r²SCAN run on Rh2GeSb in Pmc21 finished: interband ε2 (3 eV) = 15, interband ε2 (5 eV) = 12
r²SCAN run on ThCr2Si2-type Co2ScSi2 finished: interband ε2 (0.5 eV) = 48, interband ε2 (0.75 eV) = 41, interband ε2 (1 eV) = 29, interband ε2 (1.25 eV) = 25, interband ε2 (1.5 eV) = 21, interband ε2 (2 eV) = 13
r²SCAN run on Zn4PtCa2Ge3 in P-4m2, No. 115 finished: interband ε2 (3 eV) = 21, interband ε2 (5 eV) = 8.1
r²SCAN run on La2CuAl in Imm2 finished: interband ε2 (3 eV) = 12, interband ε2 (5 eV) = 6.9
r²SCAN run on Ag3PtPd3 in R-3, No. 148 finished: interband ε2 (0.5 eV) = 93, interband ε2 (0.75 eV) = 58, interband ε2 (1 eV) = 40, interband ε2 (1.25 eV) = 33, interband ε2 (1.5 eV) = 27, interband ε2 (2 eV) = 19
r²SCAN run on Pt4RhW in Pmmm, No. 47 finished: interband ε2 (3 eV) = 20, interband ε2 (5 eV) = 6.9
r²SCAN run on Pd6Au2Zn in C2/m finished: interband ε2 (0.5 eV) = 75, interband ε2 (0.75 eV) = 57, interband ε2 (1 eV) = 50, interband ε2 (1.25 eV) = 38, interband ε2 (1.5 eV) = 31, interband ε2 (2 eV) = 19
r²SCAN run on SnZrSc2N in P4/mmm, No. 123 finished: interband ε2 (3 eV) = 13, interband ε2 (5 eV) = 9.5